{"formula": "amorphous-phase Ga₂O₃", "case": "Ga atom (neighbours O at 1.84, 1.89, 1.90 and 1.90 Å; nearest metal Ga at 3.18 Å; 4.49 Å from the defect) at an O vacancy (charge +1; the missing O was bonded to 4 Ga; nearest metals Ga at 1.8 Å, Ga at 2.2 Å, Ga at 2.2 Å, Ga at 2.3 Å and Ga at 3.4 Å)", "xc": "HSE06 on r2SCAN geometries", "remark": "not checked against measurements; a learned potential made the glass; this method's Ga and In couplings were 30 to 70% too small in two measured radicals; the isotropic part lacks core polarization; this form is never the stable one in HSE06", "Fermi contact term of the ⁶⁹Ga nucleus [MHz]": 30.7, "smallest-magnitude principal value of the ⁶⁹Ga hyperfine tensor [MHz]": 29.1, "principal ⁶⁹Ga HFCC (middle in magnitude) [MHz]": 29.5, "principal ⁶⁹Ga hyperfine coupling constant of largest magnitude [MHz]": 33.5}
{"formula": "amorphous InGaZnO4", "case": "Ga atom (neighbours O at 1.81, 1.83 and 1.83 Å; nearest metal Zn at 2.54 Å; 2.81 Å from the defect) with the most spin in its sphere at an O vacancy holding one H (charge 0; as H on metal; the missing O was bonded to 1 Ga and 2 Zn; nearest metals Zn at 1.9 Å, Ga at 1.9 Å, Zn at 2.2 Å, Ga at 2.8 Å and Zn at 2.9 Å)", "xc": "r2SCAN meta-GGA", "remark": "not checked against measurements; a learned potential made the glass; the structure isn't a minimum in HSE06; this method's Ga and In couplings were 30 to 70% too small in two measured radicals; the isotropic part lacks core polarization; this form is never the stable one in HSE06", "Fermi contact term of the ⁶⁹Ga nucleus [MHz]": 865, "smallest-magnitude principal value of the ⁶⁹Ga hyperfine tensor [MHz]": 798, "principal ⁶⁹Ga HFCC (middle in magnitude) [MHz]": 800, "principal ⁶⁹Ga hyperfine coupling constant of largest magnitude [MHz]": 998}
{"formula": "amorphous In-Ga-O with In:Ga = 3:1", "case": "Ga atom (neighbours O at 1.83, 1.84 and 1.84 Å; nearest metal Ga at 2.92 Å; 1.72 Å from the defect) with the most spin in its sphere at an O vacancy (charge +1; the missing O was bonded to 1 In and 2 Ga; nearest metals Ga at 1.7 Å, Ga at 2.2 Å, In at 2.2 Å, In at 3.2 Å and Ga at 3.2 Å)", "xc": "HSE06 on r2SCAN geometries", "remark": "not checked against measurements; a learned potential made the glass; this method's Ga and In couplings were 30 to 70% too small in two measured radicals; the isotropic part lacks core polarization; this form is never the stable one in HSE06", "Fermi contact term of the ⁶⁹Ga nucleus [MHz]": 1652, "smallest-magnitude principal value of the ⁶⁹Ga hyperfine tensor [MHz]": 1579, "principal ⁶⁹Ga HFCC (middle in magnitude) [MHz]": 1581, "principal ⁶⁹Ga hyperfine coupling constant of largest magnitude [MHz]": 1795}
{"formula": "amorphous Ga-Zn-O with Ga:Zn = 5:1", "case": "Ga atom (neighbours O at 1.80, 1.84, 1.89 and 1.91 Å; nearest metal Ga at 2.88 Å; 3.98 Å from the defect) at interstitial H (charge 0; as H on metal; nearest metals Zn at 1.9 Å, Ga at 1.9 Å, Ga at 2.2 Å, Ga at 2.9 Å and Zn at 2.9 Å)", "xc": "HSE06 on r2SCAN geometries", "remark": "a learned potential made the glass; this method's Ga and In couplings were 30 to 70% too small in two measured radicals; the isotropic part lacks core polarization; this form is never the stable one in HSE06", "Fermi contact term of the ⁶⁹Ga nucleus [MHz]": 33.1, "smallest-magnitude principal value of the ⁶⁹Ga hyperfine tensor [MHz]": 28.1, "principal ⁶⁹Ga HFCC (middle in magnitude) [MHz]": 28.5, "principal ⁶⁹Ga hyperfine coupling constant of largest magnitude [MHz]": 42.6}
{"formula": "amorphous Ga-Zn-O with Ga:Zn = 1:1", "case": "Ga atom (neighbours O at 1.82, 1.83, 1.88 and 1.91 Å; nearest metal Zn at 3.03 Å; 4.11 Å from the defect) at an O vacancy holding one H (charge 0; as H on metal; the missing O was bonded to 1 Ga and 3 Zn; nearest metals Zn at 2.0 Å, Zn at 2.0 Å, Ga at 2.0 Å, Zn at 2.1 Å and Zn at 3.6 Å)", "xc": "r2SCAN meta-GGA", "remark": "not checked against measurements; a learned potential made the glass; this method's Ga and In couplings were 30 to 70% too small in two measured radicals; the isotropic part lacks core polarization; this form is never the stable one in HSE06", "Fermi contact term of the ⁶⁹Ga nucleus [MHz]": 73.2, "smallest-magnitude principal value of the ⁶⁹Ga hyperfine tensor [MHz]": 68.5, "principal ⁶⁹Ga HFCC (middle in magnitude) [MHz]": 69.2, "principal ⁶⁹Ga hyperfine coupling constant of largest magnitude [MHz]": 81.9}
{"formula": "amorphous multicomponent oxide with In, Ga and Zn cations in a mole ratio of 1:3:2", "case": "Ga atom (neighbours O at 1.86, 1.86 and 1.87 Å; H at 1.60 Å; nearest metal Zn at 2.84 Å; 1.6 Å from the defect) at an O vacancy holding two H (charge +1; as one H on metal and a hydroxyl; the missing O was bonded to 2 Ga and 2 Zn; nearest metals Zn at 1.7 Å, Ga at 1.9 Å, Ga at 2.3 Å, Zn at 2.5 Å and Ga at 3.4 Å)", "xc": "HSE06 on r2SCAN geometries", "remark": "not checked against measurements; a learned potential made the glass; it may ionize in a larger cell; this method's Ga and In couplings were 30 to 70% too small in two measured radicals; the isotropic part lacks core polarization; this form is never the stable one in HSE06", "Fermi contact term of the ⁶⁹Ga nucleus [MHz]": 488, "smallest-magnitude principal value of the ⁶⁹Ga hyperfine tensor [MHz]": 470, "principal ⁶⁹Ga HFCC (middle in magnitude) [MHz]": 472, "principal ⁶⁹Ga hyperfine coupling constant of largest magnitude [MHz]": 522}
{"formula": "amorphous Ga-Zn-O with Ga:Zn = 2:1", "case": "Ga atom (neighbours O at 1.80, 1.81, 1.83 and 1.89 Å; nearest metal Zn at 3.00 Å; 4.66 Å from the defect) at an O vacancy holding one H (charge 0; as H on metal; the missing O was bonded to 3 Ga; nearest metals Ga at 1.6 Å, Ga at 2.1 Å, Ga at 2.1 Å, Zn at 3.4 Å and Ga at 3.5 Å)", "xc": "r2SCAN meta-GGA", "remark": "not checked against measurements; a learned potential made the glass; this method's Ga and In couplings were 30 to 70% too small in two measured radicals; the isotropic part lacks core polarization; this form is never the stable one in HSE06", "Fermi contact term of the ⁶⁹Ga nucleus [MHz]": 57.9, "smallest-magnitude principal value of the ⁶⁹Ga hyperfine tensor [MHz]": 54.0, "principal ⁶⁹Ga HFCC (middle in magnitude) [MHz]": 54.6, "principal ⁶⁹Ga hyperfine coupling constant of largest magnitude [MHz]": 65.1}
{"formula": "amorphous multicomponent oxide with In, Ga and Zn cations in a mole ratio of 1:4:1", "case": "Ga atom (neighbours O at 1.83, 1.84, 1.88 and 1.92 Å; nearest metal Ga at 3.10 Å; 4.45 Å from the defect) at an O vacancy holding one H (charge 0; as H on metal; the missing O was bonded to 2 Ga and 1 Zn; nearest metals Ga at 1.8 Å, Ga at 2.0 Å, Zn at 2.1 Å, Ga at 2.9 Å and Ga at 3.6 Å)", "xc": "LAK on r2SCAN geometries", "remark": "not checked against measurements; a learned potential made the glass; it may ionize in a larger cell; the isotropic part lacks core polarization; this form is never the stable one in HSE06", "Fermi contact term of the ⁶⁹Ga nucleus [MHz]": 179, "smallest-magnitude principal value of the ⁶⁹Ga hyperfine tensor [MHz]": 174, "principal ⁶⁹Ga HFCC (middle in magnitude) [MHz]": 174, "principal ⁶⁹Ga hyperfine coupling constant of largest magnitude [MHz]": 188}
{"formula": "amorphous In-Ga oxide (In:Ga = 1:5)", "case": "Ga atom (neighbours O at 1.81, 1.86, 1.86 and 1.90 Å; H at 2.18 Å; nearest metal Ga at 2.93 Å; 2.18 Å from the defect) at interstitial H (charge 0; as H on metal; nearest metals Ga at 2.2 Å, In at 2.8 Å, Ga at 2.8 Å, Ga at 3.0 Å and Ga at 3.1 Å)", "xc": "LAK on r2SCAN geometries", "remark": "a learned potential made the glass; the structure isn't a minimum in HSE06; the isotropic part lacks core polarization; this form is never the stable one in HSE06", "Fermi contact term of the ⁶⁹Ga nucleus [MHz]": -147, "smallest-magnitude principal value of the ⁶⁹Ga hyperfine tensor [MHz]": -138, "principal ⁶⁹Ga HFCC (middle in magnitude) [MHz]": -150, "principal ⁶⁹Ga hyperfine coupling constant of largest magnitude [MHz]": -154}
{"formula": "amorphous multicomponent oxide with In, Ga and Zn cations in a mole ratio of 1:1:4", "case": "Ga atom (neighbours O at 1.84, 1.90 and 1.94 Å; nearest metal Zn at 2.76 Å; 1.66 Å from the defect) with the most spin in its sphere at an O vacancy (charge +1; the missing O was bonded to 1 Ga and 3 Zn; nearest metals Ga at 1.7 Å, Zn at 1.7 Å, Zn at 2.2 Å, Zn at 2.6 Å and Zn at 2.9 Å)", "xc": "LAK on r2SCAN geometries", "remark": "not checked against measurements; a learned potential made the glass; the isotropic part lacks core polarization; this form is never the stable one in HSE06", "Fermi contact term of the ⁶⁹Ga nucleus [MHz]": 2506, "smallest-magnitude principal value of the ⁶⁹Ga hyperfine tensor [MHz]": 2423, "principal ⁶⁹Ga HFCC (middle in magnitude) [MHz]": 2424, "principal ⁶⁹Ga hyperfine coupling constant of largest magnitude [MHz]": 2670}
{"formula": "amorphous multicomponent oxide with In, Ga and Zn cations in a mole ratio of 2:1:1", "case": "Ga atom (neighbours O at 1.84, 1.88, 1.93 and 1.95 Å; nearest metal In at 2.97 Å; 1.8 Å from the defect) at an O vacancy (charge +1; the missing O was bonded to 1 In, 2 Ga and 1 Zn; nearest metals Ga at 1.8 Å, Ga at 1.9 Å, In at 2.2 Å, Zn at 2.2 Å and In at 3.7 Å)", "xc": "LAK on r2SCAN geometries", "remark": "not checked against measurements; a learned potential made the glass; the isotropic part lacks core polarization; this form is never the stable one in HSE06", "Fermi contact term of the ⁶⁹Ga nucleus [MHz]": 286, "smallest-magnitude principal value of the ⁶⁹Ga hyperfine tensor [MHz]": 261, "principal ⁶⁹Ga HFCC (middle in magnitude) [MHz]": 263, "principal ⁶⁹Ga hyperfine coupling constant of largest magnitude [MHz]": 333}
{"formula": "amorphous Ga-Zn-O with Ga:Zn = 1:2", "case": "Ga atom (neighbours O at 1.80, 1.87, 1.88 and 1.88 Å; nearest metal Zn at 2.99 Å; 4.92 Å from the defect) at an O vacancy (charge +1; the missing O was bonded to 3 Ga; nearest metals Ga at 1.6 Å, Ga at 1.9 Å, Ga at 2.4 Å, Zn at 3.5 Å and Zn at 3.7 Å)", "xc": "r2SCAN meta-GGA", "remark": "not checked against measurements; a learned potential made the glass; this method's Ga and In couplings were 30 to 70% too small in two measured radicals; the isotropic part lacks core polarization; this form is never the stable one in HSE06", "Fermi contact term of the ⁶⁹Ga nucleus [MHz]": 30.8, "smallest-magnitude principal value of the ⁶⁹Ga hyperfine tensor [MHz]": 27.9, "principal ⁶⁹Ga HFCC (middle in magnitude) [MHz]": 28.1, "principal ⁶⁹Ga hyperfine coupling constant of largest magnitude [MHz]": 36.3}
{"formula": "amorphous Ga-Zn oxide (Ga:Zn = 1:5)", "case": "Ga atom (neighbours O at 1.82, 1.83, 1.88 and 1.91 Å; nearest metal Zn at 2.75 Å; 4.31 Å from the defect) at an O vacancy holding one H (charge 0; as H on metal; the missing O was bonded to 2 Ga and 1 Zn; nearest metals Ga at 1.9 Å, Ga at 2.0 Å, Ga at 2.5 Å, Zn at 2.5 Å and Zn at 3.1 Å)", "xc": "LAK on r2SCAN geometries", "remark": "not checked against measurements; a learned potential made the glass; the isotropic part lacks core polarization; this form is never the stable one in HSE06", "Fermi contact term of the ⁶⁹Ga nucleus [MHz]": -31.4, "smallest-magnitude principal value of the ⁶⁹Ga hyperfine tensor [MHz]": -31.0, "principal ⁶⁹Ga HFCC (middle in magnitude) [MHz]": -31.5, "principal ⁶⁹Ga hyperfine coupling constant of largest magnitude [MHz]": -31.8}
{"formula": "amorphous multicomponent oxide with In, Ga and Zn cations in a mole ratio of 1:3:6", "case": "Ga atom (neighbours O at 1.79, 1.84 and 1.87 Å; nearest metal Ga at 2.62 Å; 2.55 Å from the defect) with the most spin in its sphere at an O vacancy (charge +1; the missing O was bonded to 1 Ga and 3 Zn; nearest metals Zn at 2.1 Å, Zn at 2.2 Å, Zn at 2.5 Å, Ga at 2.5 Å and Ga at 3.1 Å)", "xc": "r2SCAN meta-GGA", "remark": "not checked against measurements; a learned potential made the glass; this method's Ga and In couplings were 30 to 70% too small in two measured radicals; the isotropic part lacks core polarization; this form is never the stable one in HSE06", "Fermi contact term of the ⁶⁹Ga nucleus [MHz]": 984, "smallest-magnitude principal value of the ⁶⁹Ga hyperfine tensor [MHz]": 910, "principal ⁶⁹Ga HFCC (middle in magnitude) [MHz]": 917, "principal ⁶⁹Ga hyperfine coupling constant of largest magnitude [MHz]": 1125}
{"formula": "amorphous In-Ga-O with In:Ga = 1:1", "case": "Ga atom (neighbours O at 1.83, 1.84 and 1.89 Å; nearest metal Ga at 3.02 Å; 1.77 Å from the defect) with the most spin in its sphere at an O vacancy (charge +1; the missing O was bonded to 3 Ga; nearest metals Ga at 1.8 Å, Ga at 2.5 Å, Ga at 2.7 Å, In at 3.0 Å and Ga at 3.3 Å)", "xc": "r2SCAN meta-GGA", "remark": "not checked against measurements; a learned potential made the glass; it may ionize in a larger cell; this method's Ga and In couplings were 30 to 70% too small in two measured radicals; the isotropic part lacks core polarization; this form is never the stable one in HSE06", "Fermi contact term of the ⁶⁹Ga nucleus [MHz]": 2186, "smallest-magnitude principal value of the ⁶⁹Ga hyperfine tensor [MHz]": 2123, "principal ⁶⁹Ga HFCC (middle in magnitude) [MHz]": 2124, "principal ⁶⁹Ga hyperfine coupling constant of largest magnitude [MHz]": 2311}